Simulation summary

With PBE0, we obtain for Zn6S2Se3Te (space group P3m1) a calculated smallest direct gap of 1.997 eV.